Relaxed structures from a DFT study of interstitial O near the interface of amorphous Al2O3 on β-Ga2O3(-201)

They can include metastable forms and reference structures, such as a clean host or a free molecule. Learned potentials proposed many of the starting structures, and made any amorphous part.

A periodic cell (Al48Ga60O163, charge -1, net moment 1 μB), relaxed in HSE06:
271
Lattice="10.5862 0 0 0.3246 10.5813 0 0 0 25.3893" pbc="T T T"
Al 0.458 9.938 0.036
Ga 5.958 8.694 0.123
Ga 3.664 6.663 0.215
Ga 7.836 0.148 0.436
Ga 9.872 2.256 0.358
Ga 1.682 4.239 0.452
O 3.373 4.857 0.811
O 5.44 6.945 0.764
O 7.603 9.078 1.023
O 0.984 2.668 1.08
O 0.389 5.514 1.07
O 4.756 9.955 1.106
O 9.593 0.47 1.183
O 3.883 1.908 1.24
O 6.206 4.011 1.155
O 8.381 6.128 1.169
O 6.649 1.434 1.26
O 2.604 7.697 1.285
O 10.486 8.494 1.316
O 1.845 10.428 1.317
O 8.816 3.387 1.418
Ga 6.454 5.889 2.002
Ga 4.343 3.762 2.076
Ga 2.076 1.602 2.232
Ga 8.69 8.029 2.185
Ga 3.211 9.277 2.167
Ga 1.038 7.193 2.251
Ga 5.068 0.795 2.419
Ga 7.273 2.9 2.483
Ga 9.378 4.946 2.486
Ga 10.845 10.111 2.634
O 2.764 3.217 3.137
O 4.941 5.313 3.096
O 7.115 7.364 3.128
O 3.32 0.387 3.295
O 5.513 2.521 3.334
O 9.897 6.715 3.257
O 7.672 4.629 3.365
O 2.085 6.026 3.402
O 4.298 8.18 3.393
O 1.489 8.835 3.406
O 9.252 9.454 3.438
O 0.625 1.082 3.472
O 6.466 10.251 3.494
O 8.334 1.758 3.589
O 10.531 3.921 3.558
Ga 3.793 6.492 3.941
Ga 5.991 8.533 4.002
Ga 1.667 4.359 4.055
Ga 7.797 0.101 4.161
Ga 10.013 2.263 4.153
Ga 9.777 6.877 5.137
Ga 3.216 0.513 5.159
Ga 5.414 2.629 5.202
Ga 7.588 4.746 5.22
Ga 1.401 8.951 5.254
O 4.925 0.938 5.696
O 7.112 3.057 5.747
O 9.298 5.193 5.704
O 0.884 7.262 5.706
O 3.101 9.411 5.713
O 3.704 6.585 5.833
O 2.087 1.711 5.948
O 4.261 3.827 5.929
O 1.533 4.486 5.906
O 6.441 5.944 5.94
O 8.632 8.05 5.937
O 5.885 8.687 5.874
O 7.708 0.248 5.994
O 9.895 2.382 5.993
O 10.812 10.166 5.964
Ga 4.886 5.366 6.939
Ga 1.935 6.214 6.931
Ga 4.137 8.334 6.912
Ga 0.524 1.131 6.993
Ga 8.139 2.013 7.048
Ga 2.712 3.245 6.96
Ga 10.317 4.136 6.975
Ga 7.082 7.476 6.952
Ga 9.258 9.589 6.995
Ga 6.285 10.473 6.971
O 2.568 7.759 7.9
O 4.744 9.876 7.947
O 9.348 0.764 8.011
O 6.563 1.436 7.994
O 0.963 2.925 7.952
O 8.761 3.574 8
O 3.147 5.016 7.961
O 0.38 5.653 7.97
O 5.302 7.108 7.953
O 7.469 9.21 7.965
O 1.605 0.028 8.138
O 3.769 2.174 8.177
O 5.934 4.298 8.198
O 8.123 6.397 8.186
O 10.325 8.489 8.152
Ga 3.276 0.494 8.734
Ga 1.429 8.936 8.721
Ga 5.434 2.635 8.805
Ga 7.608 4.75 8.816
Ga 9.811 6.838 8.771
Ga 0.844 3.085 9.82
Ga 3.039 5.143 9.841
Ga 5.199 7.233 9.829
Ga 7.362 9.335 9.841
Ga 9.294 0.853 9.932
O 0.439 1.369 10.221
O 9.072 9.723 10.295
O 2.561 3.459 10.353
O 4.732 5.559 10.402
O 6.893 7.642 10.367
O 1.351 9.05 10.546
O 3.199 0.622 10.585
O 1.882 6.307 10.638
O 9.702 6.95 10.617
O 4.068 8.422 10.626
O 6.241 10.552 10.629
O 8.11 2.064 10.655
O 5.353 2.75 10.662
O 10.259 4.209 10.657
O 7.516 4.85 10.675
Ga 1.453 0.31 11.504
Ga 2.477 7.867 11.636
Ga 10.108 8.72 11.622
Ga 4.695 9.967 11.639
Ga 6.561 1.489 11.684
Ga 3.586 2.426 11.656
Ga 8.731 3.595 11.707
Ga 5.74 4.51 11.716
Ga 0.299 5.768 11.684
Ga 7.91 6.588 11.671
O 10.665 10.481 12.144
O 2.018 1.838 12.562
O 4.148 3.979 12.65
O 8.508 8.131 12.573
O 2.896 9.628 12.634
O 4.761 1.17 12.708
O 6.961 3.277 12.745
O 6.342 6.057 12.693
O 0.72 7.521 12.688
O 9.142 5.399 12.758
O 7.59 0.414 12.883
O 9.739 2.495 12.899
O 1.319 4.663 12.852
O 3.493 6.857 12.937
O 5.742 8.911 12.854
Ga 0.842 2.974 13.391
Ga 2.971 5.171 13.447
Ga 9.338 0.73 13.46
Ga 5.19 7.277 13.456
Ga 7.448 9.321 13.458
O 10.221 9.457 14.038
Al 2.798 9.786 14.407
Al 4.674 1.216 14.511
Al 6.925 3.361 14.547
Al 0.445 7.871 14.542
Al 9.167 5.529 14.575
O 4.48 10.148 14.919
O 6.296 1.752 14.989
O 8.567 3.919 15.049
O 1.417 0.388 15.078
O 10.766 6.113 15.068
O 2.104 8.324 15.139
O 0.762 2.993 15.233
O 5.681 4.506 15.214
O 9.069 1.052 15.287
O 3.559 2.35 15.348
O 2.892 5.093 15.259
O 7.995 6.658 15.345
O 5.351 7.367 15.316
O 7.298 9.459 15.312
Al 6.411 6.031 15.907
O 9.957 8.65 15.898
Al 1.886 1.785 15.994
Al 4.051 3.929 16.097
Al 7.28 0.741 16.169
Al 9.627 2.774 16.192
Al 5.55 9.075 16.155
Al 1.332 5.241 16.404
Al 10.324 10.389 16.39
Al 8.357 8.164 16.499
Al 2.273 8.391 16.927
O 7.902 2.392 17.012
O 5.613 0.154 17.056
O 0.085 1.445 17.169
O 10.452 4.244 17.172
O 3.912 9.087 17.246
O 2.624 4.237 17.419
O 6.857 5.275 17.432
O 1.464 6.853 17.362
O 6.705 8.103 17.393
O 8.651 10.372 17.37
O 1.073 9.587 17.493
O 2.625 1.136 17.563
O 5.05 3.54 17.684
O 9.22 7.135 17.827
Al 4.069 0.164 17.901
Al 6.92 3.43 18.081
Al 1.111 0.541 18.299
Al 8.116 5.919 18.442
Al 3.761 4.142 18.724
Al 0.284 7.395 18.72
Al 7.721 0.547 18.919
Al 10.187 4.124 18.897
O 8.427 4.252 19.012
O 6.578 1.937 19.175
Al 6.577 8.274 19.157
O 10.694 5.734 19.589
O 4.332 0.454 19.666
O 4.127 5.57 19.693
O 2.059 7.912 19.674
O 4.87 8.352 19.726
O 7.381 6.791 19.788
O 7.49 9.626 19.778
O 0.42 2.89 19.865
O 10.27 8.6 19.931
O 1.122 0.22 19.966
O 9.069 0.697 19.983
O 3.441 2.959 20.006
Al 3.564 7.185 20.137
Al 5.164 2.085 20.281
Al 1.894 3.08 20.826
Al 1.203 9.136 20.832
Al 4.377 9.726 20.797
Al 10.486 1.287 20.924
Al 9.033 9.6 20.899
O 5.77 3.727 20.989
Al 0.289 5.812 21.33
Al 4.99 5.306 21.36
Al 7.94 6.489 21.443
O 1.629 4.655 21.694
O 4.064 6.872 21.818
O 2.882 9.447 21.771
O 9.199 5.233 21.861
O 8.625 8.02 21.943
O 10.583 10.238 21.942
O 5.382 1.476 21.974
O 1.539 1.841 21.968
O 0.864 7.303 22.029
O 6.368 6.227 22.135
O 5.502 9.325 22.093
O 9.471 2.208 22.268
O 8.122 10.522 22.372
Al 6.13 0.067 22.755
Al 5.58 3.136 22.769
O 4.257 4.409 22.785
Al 5.451 7.653 22.838
Al 8.863 3.731 22.917
Al 9.247 0.642 23.235
Al 2.617 4.76 23.182
O 7.168 3.685 23.502
Al 3.08 9.413 23.556
Al 1.715 1.724 23.686
Al 0.952 7.369 23.749
Al 8.606 8.309 23.684
O 6.895 7.986 23.991
O 3.03 0.534 24.106
O 2.035 3.409 24.162
O 2.173 6.134 24.228
O 4.24 8.163 24.193
O 9.838 7.048 24.262
O 1.511 8.949 24.271
O 0.224 1.028 24.372
O 5.25 2.411 24.411
O 9.727 4.149 24.418
O 9.411 9.727 24.423
O 6.164 10.499 24.504
O 8.251 1.667 24.693
Al 4.468 0.965 25.148
Al 6.8 2.859 25.152
Al 9.571 5.656 25.306

A periodic cell (Al48Ga60O163, charge -2), relaxed in HSE06:
271
Lattice="10.5862 0 0 0.3246 10.5813 0 0 0 25.3893" pbc="T T T"
Al 0.444 9.913 0.037
Ga 5.948 8.671 0.12
Ga 3.648 6.647 0.214
Ga 7.827 0.127 0.441
Ga 9.859 2.239 0.359
Ga 1.669 4.224 0.447
O 3.362 4.839 0.813
O 5.426 6.928 0.768
O 7.591 9.056 1.023
O 0.972 2.654 1.083
O 0.371 5.494 1.074
O 4.743 9.935 1.11
O 9.582 0.452 1.186
O 3.871 1.888 1.245
O 6.196 3.992 1.161
O 8.366 6.108 1.177
O 6.638 1.415 1.268
O 2.59 7.682 1.286
O 10.475 8.477 1.321
O 1.833 10.412 1.319
O 8.809 3.369 1.428
Ga 6.446 5.875 2.006
Ga 4.335 3.748 2.08
Ga 2.067 1.589 2.235
Ga 8.681 8.014 2.19
Ga 3.199 9.262 2.172
Ga 1.028 7.181 2.26
Ga 5.06 0.782 2.428
Ga 7.268 2.884 2.493
Ga 9.373 4.93 2.495
Ga 10.837 10.101 2.638
O 2.757 3.205 3.138
O 4.934 5.3 3.097
O 7.106 7.351 3.131
O 3.312 0.377 3.301
O 5.509 2.51 3.343
O 9.889 6.704 3.262
O 7.667 4.614 3.376
O 2.082 6.012 3.4
O 4.291 8.165 3.389
O 1.482 8.826 3.41
O 9.243 9.443 3.439
O 0.617 1.072 3.474
O 6.464 10.239 3.497
O 8.333 1.742 3.597
O 10.528 3.906 3.565
Ga 3.789 6.479 3.95
Ga 5.981 8.522 4.004
Ga 1.662 4.349 4.059
Ga 7.793 0.088 4.178
Ga 10.008 2.249 4.173
Ga 9.777 6.881 5.148
Ga 3.209 0.512 5.169
Ga 5.424 2.626 5.217
Ga 7.592 4.735 5.237
Ga 1.398 8.954 5.263
O 4.925 0.933 5.696
O 9.302 5.192 5.706
O 0.893 7.256 5.697
O 3.106 9.403 5.706
O 7.122 3.045 5.764
O 3.711 6.577 5.835
O 4.269 3.827 5.936
O 1.543 4.491 5.905
O 6.445 5.939 5.948
O 8.633 8.056 5.942
O 5.877 8.678 5.869
O 7.708 0.249 6.007
O 2.084 1.714 5.952
O 9.897 2.384 6.009
O 10.81 10.172 5.964
Ga 1.941 6.21 6.932
Ga 4.146 8.335 6.918
Ga 0.517 1.133 7.025
Ga 2.719 3.246 6.966
Ga 10.319 4.139 6.983
Ga 4.893 5.365 6.958
Ga 7.082 7.478 6.956
Ga 9.261 9.604 7.026
Ga 6.285 10.48 6.975
Ga 8.155 2.006 7.1
O 0.98 2.949 7.948
O 2.583 7.752 7.894
O 4.747 9.882 7.949
O 9.369 0.758 8.043
O 6.559 1.438 8.008
O 8.765 3.588 8.01
O 3.155 5.019 7.972
O 0.383 5.657 7.97
O 5.311 7.112 7.968
O 7.446 9.207 7.952
O 1.636 0.011 8.111
O 10.354 8.466 8.115
O 3.78 2.179 8.181
O 5.944 4.296 8.21
O 8.124 6.401 8.19
Ga 3.284 0.503 8.749
Ga 1.445 8.931 8.703
Ga 5.439 2.639 8.835
Ga 7.613 4.758 8.842
Ga 9.811 6.841 8.773
Ga 0.877 3.123 9.821
Ga 7.324 9.353 9.827
Ga 3.058 5.163 9.861
Ga 5.215 7.247 9.856
Ga 9.371 0.796 10.077
O 0.538 1.391 10.138
O 9.058 9.643 10.168
O 2.593 3.478 10.376
O 4.753 5.569 10.41
O 6.909 7.656 10.396
O 1.353 9.055 10.524
O 3.22 0.657 10.592
O 1.891 6.335 10.633
O 9.702 6.954 10.618
O 4.08 8.452 10.622
O 5.93 -0.001 10.654
O 8.161 2.057 10.689
O 5.38 2.765 10.686
O 10.289 4.23 10.668
O 7.538 4.86 10.693
Ga 1.441 0.335 11.488
Ga 10.112 8.723 11.532
Ga 2.489 7.9 11.638
Ga 6.6 1.504 11.727
Ga 3.608 2.438 11.696
Ga 8.769 3.604 11.729
Ga 5.773 4.527 11.734
Ga 0.322 5.786 11.707
Ga 7.941 6.625 11.722
Ga 4.69 10.008 11.674
O 10.171 0.003 11.86
O 2.022 1.833 12.599
O 8.597 8.194 12.643
O 2.885 9.682 12.597
O 4.788 1.188 12.739
O 4.175 4.004 12.671
O 6.353 6.097 12.688
O 0.703 7.557 12.663
O 7.004 3.288 12.754
O 9.168 5.416 12.762
O 5.766 8.924 12.831
O 7.665 0.42 12.911
O 9.821 2.508 12.913
O 1.378 4.69 12.851
O 3.505 6.883 12.922
Ga 9.461 0.718 13.418
Ga 0.903 3.019 13.456
Ga 3.013 5.209 13.484
Ga 5.191 7.314 13.469
Ga 7.441 9.349 13.475
O 0.547 9.818 14.04
Al 2.583 9.906 14.382
Al 0.475 7.949 14.506
Al 4.675 1.189 14.576
Al 6.977 3.36 14.56
Al 9.189 5.562 14.6
O 4.382 10.139 14.881
O 6.333 1.752 14.983
O 8.621 3.91 15.04
O 0.226 6.141 15.031
O 5.748 4.535 15.192
O 2.162 8.322 15.164
O 9.201 1.015 15.283
O 0.841 3.212 15.283
O 2.981 5.152 15.309
O 8.009 6.669 15.295
O 5.346 7.387 15.312
O 7.238 9.528 15.299
O 1.565 0.622 15.366
O 3.632 2.4 15.383
O 9.881 8.716 15.68
Al 10.82 10.337 15.807
Al 6.47 6.097 15.896
Al 4.171 3.962 16.038
Al 5.486 9.106 16.129
Al 7.303 0.72 16.167
Al 9.649 2.792 16.23
Al 1.968 2.101 16.278
Al 1.281 5.194 16.327
Al 8.408 8.454 16.623
Al 2.309 8.347 16.927
O 5.521 0.196 17.002
O 7.916 2.376 17.002
O 0.193 1.698 17.245
O 10.364 4.351 17.181
O 2.506 3.98 17.347
O 3.917 9.064 17.291
O 6.898 5.277 17.398
O 1.491 6.803 17.373
O 6.683 8.114 17.382
O 1.087 9.603 17.358
O 8.448 10.265 17.407
O 2.65 1.17 17.725
O 5.039 3.615 17.668
O 9.235 7.22 17.822
Al 4.043 0.145 17.93
Al 6.932 3.443 18.068
Al 1.051 0.533 18.237
Al 8.16 5.942 18.386
Al 3.671 4.064 18.674
Al 0.283 7.379 18.712
Al 7.641 0.495 18.924
Al 10.159 4.109 18.897
O 8.403 4.258 19.021
O 6.536 1.935 19.148
Al 6.546 8.238 19.141
O 10.665 5.727 19.594
O 4.356 0.407 19.702
O 4.012 5.508 19.664
O 2.031 7.923 19.655
O 4.846 8.288 19.743
O 7.382 6.765 19.754
O 7.423 9.588 19.831
O 1.04 0.21 19.919
O 0.364 2.9 19.915
O 10.251 8.587 19.931
O 8.988 0.671 19.995
O 3.415 2.92 20.007
Al 3.512 7.144 20.116
Al 5.145 2.056 20.285
Al 1.866 3.042 20.831
Al 1.173 9.156 20.802
Al 4.36 9.672 20.796
Al 10.426 1.273 20.895
Al 8.997 9.566 20.893
O 5.739 3.701 20.993
Al 4.938 5.268 21.335
Al 0.259 5.774 21.334
Al 7.913 6.453 21.411
O 1.604 4.62 21.701
O 4.018 6.829 21.801
O 2.848 9.431 21.758
O 9.168 5.2 21.865
O 8.604 7.977 21.935
O 10.556 10.222 21.936
O 5.385 1.458 21.985
O 1.519 1.798 21.967
O 0.843 7.255 22.034
O 6.33 6.202 22.096
O 5.456 9.296 22.119
O 9.435 2.179 22.274
O 8.1 10.464 22.401
Al 6.105 0.035 22.758
Al 5.561 3.118 22.774
O 4.234 4.386 22.79
Al 5.421 7.611 22.828
Al 8.838 3.707 22.921
Al 9.233 0.61 23.232
Al 2.592 4.736 23.18
O 7.145 3.667 23.514
Al 3.058 9.383 23.542
Al 1.697 1.694 23.681
Al 0.927 7.34 23.748
Al 8.581 8.291 23.669
O 6.87 7.951 23.985
O 3.012 0.501 24.107
O 2.02 3.379 24.163
O 2.142 6.099 24.241
O 4.208 8.118 24.186
O 9.813 7.028 24.267
O 1.492 8.921 24.269
O 0.207 1.004 24.375
O 5.229 2.386 24.419
O 9.707 4.126 24.423
O 9.399 9.7 24.43
O 6.143 10.471 24.51
O 8.233 1.646 24.701
Al 4.447 0.937 25.153
Al 6.779 2.833 25.158
Al 9.551 5.635 25.31

A periodic cell (Al48Ga60O163, charge -2), relaxed in HSE06:
271
Lattice="10.5862 0 0 0.3246 10.5813 0 0 0 25.3893" pbc="T T T"
Al 0.458 9.931 0.041
Ga 5.956 8.689 0.126
Ga 3.663 6.657 0.222
Ga 7.837 0.142 0.442
Ga 9.871 2.248 0.364
Ga 1.682 4.233 0.458
O 3.376 4.849 0.806
O 5.441 6.937 0.76
O 7.606 9.068 1.017
O 0.985 2.659 1.076
O 0.39 5.506 1.069
O 4.757 9.951 1.105
O 9.593 0.464 1.183
O 3.886 1.902 1.242
O 6.205 4.003 1.157
O 8.38 6.119 1.173
O 6.65 1.429 1.259
O 2.601 7.698 1.28
O 10.486 8.489 1.315
O 1.845 10.424 1.316
O 8.812 3.382 1.414
Ga 6.454 5.883 2.006
Ga 4.347 3.756 2.079
Ga 2.076 1.596 2.237
Ga 8.69 8.024 2.191
Ga 3.21 9.273 2.176
Ga 1.038 7.195 2.26
Ga 5.069 0.79 2.43
Ga 7.277 2.89 2.493
Ga 9.375 4.94 2.498
Ga 10.845 10.108 2.641
O 2.762 3.218 3.124
O 4.94 5.31 3.09
O 7.115 7.359 3.124
O 3.321 0.383 3.296
O 5.518 2.514 3.339
O 9.898 6.711 3.258
O 7.671 4.619 3.37
O 2.092 6.021 3.384
O 4.308 8.17 3.378
O 1.491 8.833 3.408
O 9.25 9.45 3.433
O 0.625 1.08 3.467
O 10.534 3.905 3.55
O 6.476 10.242 3.489
O 8.344 1.744 3.587
Ga 3.796 6.489 3.945
Ga 1.666 4.36 4.047
Ga 5.994 8.528 4.009
Ga 7.802 0.093 4.181
Ga 10.017 2.252 4.175
Ga 9.779 6.879 5.149
Ga 3.217 0.506 5.17
Ga 5.431 2.615 5.218
Ga 7.592 4.729 5.235
Ga 1.402 8.955 5.268
O 4.933 0.922 5.69
O 9.306 5.184 5.688
O 0.896 7.256 5.689
O 3.12 9.389 5.684
O 7.129 3.037 5.755
O 3.712 6.582 5.825
O 2.081 1.705 5.938
O 4.27 3.822 5.914
O 1.544 4.497 5.885
O 6.445 5.938 5.933
O 8.636 8.053 5.939
O 5.893 8.678 5.872
O 7.71 0.241 6.006
O 9.894 2.373 6.006
O 10.805 10.168 5.954
Ga 2.714 3.244 6.94
Ga 4.89 5.362 6.936
Ga 1.931 6.212 6.934
Ga 4.138 8.329 6.917
Ga 0.516 1.121 7.036
Ga 10.315 4.138 6.973
Ga 7.089 7.471 6.958
Ga 9.27 9.593 7.032
Ga 6.296 10.464 6.982
Ga 8.16 1.989 7.102
O 0.982 2.958 7.913
O 3.157 5.015 7.943
O 5.305 7.103 7.949
O 2.573 7.748 7.899
O 4.753 9.868 7.94
O 9.365 0.733 8.046
O 6.556 1.433 7.996
O 8.764 3.578 7.998
O 0.374 5.655 7.959
O 7.476 9.199 7.972
O 10.346 8.458 8.141
O 1.976 10.54 8.059
O 3.772 2.166 8.155
O 5.937 4.288 8.189
O 8.125 6.383 8.174
Ga 3.275 0.489 8.719
Ga 1.433 8.916 8.748
Ga 5.428 2.631 8.808
Ga 7.608 4.743 8.825
Ga 9.806 6.83 8.801
Ga 0.882 3.111 9.79
Ga 3.059 5.155 9.826
Ga 5.2 7.234 9.83
Ga 7.391 9.309 9.859
O 0.608 1.358 9.991
Ga 9.416 0.784 10.108
O 2.601 3.471 10.333
O 9.101 9.619 10.307
O 4.75 5.552 10.394
O 6.889 7.621 10.366
O 3.243 0.625 10.566
O 1.883 6.311 10.59
O 9.661 6.868 10.624
O 4.063 8.418 10.62
O 1.365 9.082 10.568
O 6.267 10.532 10.64
O 8.156 2.037 10.668
O 5.372 2.736 10.661
O 10.283 4.165 10.678
O 7.515 4.814 10.678
Ga 1.47 0.346 11.434
Ga 3.604 2.431 11.65
Ga 2.456 7.86 11.633
Ga 4.696 9.963 11.629
Ga 6.599 1.468 11.684
Ga 8.75 3.565 11.733
Ga 5.755 4.496 11.715
Ga 0.299 5.765 11.673
Ga 7.932 6.562 11.655
O 10.232 0.231 11.832
Ga 10.108 8.829 11.842
O 2.018 1.853 12.528
O 8.46 8.078 12.619
O 2.873 9.649 12.613
O 4.762 1.163 12.706
O 4.157 3.979 12.65
O 6.346 6.038 12.693
O 0.746 7.433 12.654
O 6.958 3.254 12.751
O 1.326 4.649 12.842
O 9.134 5.358 12.768
O 7.608 0.39 12.898
O 3.497 6.853 12.923
O 5.716 8.909 12.862
O 9.715 2.507 12.994
Ga 0.838 2.969 13.389
Ga 2.967 5.173 13.435
Ga 5.194 7.259 13.443
Ga 9.403 0.647 13.461
Ga 7.423 9.311 13.462
O 10.363 9.425 13.676
Al 2.771 9.79 14.381
Al 4.669 1.204 14.503
Al 6.927 3.342 14.547
Al 0.381 7.95 14.528
Al 9.168 5.519 14.573
O 4.457 10.143 14.923
O 6.288 1.738 14.996
O 1.414 0.408 15.054
O 8.555 3.915 15.076
O 10.75 6.137 15.072
O 2.075 8.339 15.129
O 0.769 2.999 15.245
O 5.679 4.491 15.217
O 9.068 0.989 15.292
O 3.561 2.348 15.343
O 2.889 5.096 15.252
O 5.347 7.354 15.312
O 7.274 9.457 15.318
O 7.991 6.64 15.356
Al 6.406 6.018 15.903
O 9.93 8.682 15.89
Al 1.894 1.786 15.98
Al 4.045 3.93 16.087
Al 5.541 9.064 16.148
Al 7.274 0.714 16.159
Al 9.624 2.759 16.186
Al 1.317 5.253 16.381
Al 8.373 8.134 16.489
Al 10.269 10.367 16.45
Al 2.253 8.393 16.904
O 7.895 2.373 17.012
O 5.6 0.139 17.065
O 0.058 1.436 17.187
O 10.448 4.242 17.172
O 3.896 9.075 17.248
O 2.619 4.242 17.413
O 6.839 5.265 17.438
O 1.462 6.853 17.366
O 6.708 8.089 17.393
O 8.623 10.371 17.4
O 1.065 9.583 17.509
O 2.617 1.135 17.558
O 5.04 3.528 17.685
O 9.215 7.113 17.838
Al 4.054 0.15 17.895
Al 6.911 3.42 18.068
Al 1.106 0.543 18.295
Al 8.1 5.909 18.443
Al 3.752 4.14 18.716
Al 0.276 7.389 18.713
Al 7.7 0.549 18.929
Al 10.181 4.123 18.891
O 8.42 4.244 19.013
O 6.565 1.938 19.182
Al 6.575 8.271 19.15
O 10.696 5.728 19.593
O 4.317 0.451 19.666
O 4.122 5.563 19.695
O 2.053 7.908 19.69
O 4.867 8.347 19.726
O 7.371 6.785 19.792
O 7.475 9.623 19.793
O 0.409 2.89 19.872
O 10.263 8.597 19.932
O 1.111 0.224 19.965
O 9.052 0.694 19.993
O 3.432 2.96 20.006
Al 3.561 7.181 20.134
Al 5.149 2.083 20.281
Al 1.885 3.078 20.827
Al 1.197 9.137 20.828
Al 4.372 9.721 20.795
Al 10.476 1.286 20.921
Al 9.026 9.596 20.9
O 5.761 3.722 20.997
Al 0.284 5.807 21.331
Al 4.984 5.302 21.363
Al 7.934 6.486 21.443
O 1.624 4.651 21.7
O 4.061 6.869 21.817
O 2.877 9.449 21.773
O 9.192 5.229 21.863
O 8.62 8.015 21.947
O 10.578 10.235 21.943
O 5.373 1.471 21.975
O 1.536 1.839 21.971
O 0.853 7.296 22.037
O 6.364 6.221 22.14
O 5.496 9.322 22.093
O 9.466 2.204 22.271
O 8.117 10.518 22.377
Al 6.124 0.063 22.755
Al 5.575 3.131 22.773
O 4.253 4.408 22.792
Al 5.447 7.649 22.839
Al 8.858 3.728 22.919
Al 9.245 0.636 23.238
Al 2.612 4.756 23.187
O 7.164 3.678 23.506
Al 3.076 9.409 23.557
Al 1.712 1.72 23.688
Al 8.602 8.303 23.689
Al 0.947 7.364 23.755
O 6.891 7.982 23.991
O 3.027 0.529 24.11
O 2.033 3.404 24.165
O 2.17 6.13 24.23
O 4.237 8.159 24.192
O 9.833 7.042 24.268
O 1.508 8.944 24.271
O 0.222 1.021 24.372
O 5.248 2.403 24.414
O 9.725 4.146 24.416
O 9.412 9.721 24.423
O 6.16 10.492 24.503
O 8.251 1.659 24.694
Al 4.468 0.956 25.155
Al 6.799 2.85 25.159
Al 9.569 5.647 25.312
